First-principles data

We ran r2SCAN+SOC on La4Pd4ZnSn3 [Pm] (remark: doubtful: it includes the strain energy of another functional's geometry) and found that its LaPdZn–LaPdSn mixing energy (Pnma endmembers as reference) is 9.292 meV per atom.